DFT results

r²SCAN gives ScTi$_{2}$N$_{2}$ (space group R$\bar{3}$m) a spectral width of the hyperbolic region of 0.00 eV, a CIE 1976 a,b chroma of 7, a CIELAB L* of 71, a CIELAB red–green component of 3, a CIELAB b* of 7 and a minimum plasma energy over polarizations of 3.02 eV.

r²SCAN predicts that Sc$_{4}$S$_{3}$ (space group Pm$\bar{3}$m) has a spectral width of the hyperbolic region of 0.00 eV, a CIE 1976 a,b chroma of 20, a CIELAB L* of 77.1, a CIELAB red–green component of 2, a CIELAB b* of 20 and a minimum plasma energy over polarizations of 4.22 eV.

r²SCAN predicts that Ca$_{2}$Pd$_{2}$Bi (space group Immm) has a spectral width of the hyperbolic region of 1.03 eV, a CIE 1976 a,b chroma of 8, a CIELAB L* of 77, a CIELAB red–green component of -2, a CIELAB b* of 8 and a minimum plasma energy over polarizations of 0.65 eV.

r²SCAN predicts that CaMg$_{4}$Zn (space group Pmma) has a spectral width of the hyperbolic region of 0.00 eV, a CIE 1976 a,b chroma of 1, a CIELAB L* of 91, a CIELAB red–green component of -1, a CIELAB b* of 0.0 and a minimum plasma energy over polarizations of 3.78 eV.

r²SCAN predicts that ThCoC$_{2}$ (space group Amm2) has a spectral width of the hyperbolic region of 0.00 eV, a CIE 1976 a,b chroma of 2, a CIELAB L* of 72.8, a CIELAB red–green component of 0.00, a CIELAB b* of 2 and a minimum plasma energy over polarizations of 2.62 eV.

r²SCAN predicts that CaCu$_{3}$Mn$_{2}$Ru$_{2}$O$_{12}$ (space group C2/m) has a spectral width of the hyperbolic region of 0.00 eV, a CIE 1976 a,b chroma of 2, a CIELAB L* of 62, a CIELAB red–green component of 2, a CIELAB b* of -1 and a minimum plasma energy over polarizations of 1.26 eV.

r²SCAN gives Ti$_{2}$V$_{3}$C$_{4}$ (space group C2/m) a spectral width of the hyperbolic region of 0.00 eV, a CIE 1976 a,b chroma of 4, a CIELAB L* of 75, a CIELAB red–green component of 2, a CIELAB b* of 3 and a minimum plasma energy over polarizations of 2.78 eV.

r²SCAN predicts that Y$_{4}$Ge$_{3}$ (space group I$\bar{4}$3d) has a spectral width of the hyperbolic region of 0.00 eV, a CIE 1976 a,b chroma of 8, a CIELAB L* of 73, a CIELAB red–green component of -1, a CIELAB b* of 8 and a solar absorptance of a flat surface of 51 %.

r2SCAN+rVV10 gives La$_{4}$Te$_{3}$S (space group Pm$\bar{3}$m) a spectral width of the hyperbolic region of 0.00 eV, a CIE 1976 a,b chroma of 29, a CIELAB L* of 56, a CIELAB red–green component of 0.00, a CIELAB b* of 29 and a minimum plasma energy over polarizations of 4.85 eV.

r²SCAN gives HgSbP (space group P3m1) a spectral width of the hyperbolic region of 0.00 eV, a CIE 1976 a,b chroma of 7, a CIELAB L* of 81, a CIELAB red–green component of -2, a CIELAB b* of -7 and a minimum plasma energy over polarizations of 4.89 eV.

r²SCAN gives NiAuGe$_{2}$ (space group P$\bar{3}$m1) a spectral width of the hyperbolic region of 0.00 eV, a CIE 1976 a,b chroma of 9, a CIELAB L* of 83, a CIELAB red–green component of 1, a CIELAB b* of 9 and a minimum plasma energy over polarizations of 4.74 eV.

r²SCAN gives YHfN (space group P-6m2) a spectral width of the hyperbolic region of 0.00 eV, a CIE 1976 a,b chroma of 7, a CIELAB L* of 71, a CIELAB red–green component of -3, a CIELAB b* of 6 and a minimum plasma energy over polarizations of 2.51 eV.

r²SCAN gives Sc2Si (space group Pnma) a spectral width of the hyperbolic region of 0.00 eV, a CIE 1976 a,b chroma of 2, a CIELAB L* of 75, a CIELAB red–green component of -2, a CIELAB b* of -1 and a minimum plasma energy over polarizations of 1.25 eV.

r²SCAN predicts that Ga$_{2}$As$_{2}$Te$_{5}$ (space group P$\bar{3}$m1) has a spectral width of the hyperbolic region of 0.00 eV, a CIE 1976 a,b chroma of 3, a CIELAB L* of 86, a CIELAB red–green component of 2, a CIELAB b* of -2 and a minimum plasma energy over polarizations of 2.78 eV.

r2SCAN+D4 gives Y$_{4}$BiTe$_{3}$ (space group I4/mmm) a spectral width of the hyperbolic region of 0.00 eV, a CIE 1976 a,b chroma of 10, a CIELAB L* of 53, a CIELAB red–green component of -3, a CIELAB b* of -10 and a minimum plasma energy over polarizations of 4.15 eV.

r²SCAN gives CaYSi2 (space group Amm2) a spectral width of the hyperbolic region of 0.00 eV, a CIE 1976 a,b chroma of 2, a CIELAB L* of 69, a CIELAB red–green component of 0.00, a CIELAB b* of -2 and a minimum plasma energy over polarizations of 1.55 eV.

r²SCAN predicts that Zr$_{5}$CuBi$_{3}$ (space group P6$_{3}$/mcm) has a spectral width of the hyperbolic region of 0.00 eV, a CIE 1976 a,b chroma of 5, a CIELAB L* of 75.5, a CIELAB red–green component of 0.00, a CIELAB b* of 5 and a minimum plasma energy over polarizations of 2.11 eV.

r2SCAN+rVV10 gives Cu2ZnSnTe3Se (space group Cm) a spectral width of the hyperbolic region of 0.00 eV, a CIE 1976 a,b chroma of 4, a CIELAB L* of 62, a CIELAB red–green component of -3, a CIELAB b* of -2 and a solar absorptance of a flat surface of 68 %.

r²SCAN gives ZrNbSn (space group I4/mmm) a spectral width of the hyperbolic region of 0.00 eV, a CIE 1976 a,b chroma of 4, a CIELAB L* of 78.2, a CIELAB red–green component of 2, a CIELAB b* of 4 and a minimum plasma energy over polarizations of 3.38 eV.

r²SCAN predicts that TaPd$_{5}$ (space group Cmmm) has a spectral width of the hyperbolic region of 0.00 eV, a CIE 1976 a,b chroma of 4, a CIELAB L* of 82, a CIELAB red–green component of 4, a CIELAB b* of -2 and a minimum plasma energy over polarizations of 2.99 eV.

r²SCAN gives ZrNiAl-type LaPdSn a spectral width of the hyperbolic region of 0.00 eV, a CIE 1976 a,b chroma of 4, a CIELAB L* of 77, a CIELAB red–green component of 1, a CIELAB b* of 3 and a minimum plasma energy over polarizations of 1.67 eV.

r²SCAN gives Nb$_{3}$Si (space group I$\bar{4}$) a spectral width of the hyperbolic region of 0.00 eV, a CIE 1976 a,b chroma of 2, a CIELAB L* of 80, a CIELAB red–green component of 1, a CIELAB b* of 2 and a minimum plasma energy over polarizations of 1.49 eV.

r2SCAN+rVV10 predicts that Ti$_{4}$ZnBi$_{2}$ (space group I4/mcm) has a spectral width of the hyperbolic region of 0.00 eV, a CIE 1976 a,b chroma of 2, a CIELAB L* of 74.6, a CIELAB red–green component of 0.00, a CIELAB b* of 2 and a minimum plasma energy over polarizations of 1.69 eV.

r²SCAN predicts that Mg$_{2}$ZrSn (space group P4/mmm) has a spectral width of the hyperbolic region of 0.00 eV, a CIE 1976 a,b chroma of 4, a CIELAB L* of 75, a CIELAB red–green component of 2, a CIELAB b* of 3 and a minimum plasma energy over polarizations of 3.56 eV.